Formula, Space group, Theory, Interband ε2 (0.5 eV), Interband ε2 (0.75 eV), Interband ε2 (1 eV), Interband ε2 (1.25 eV), Interband ε2 (1.5 eV), Interband ε2 (2 eV)
YPd2Zn4, P42/mnm, DFT-r2SCAN, 88, 47, 34, 25, 21, 15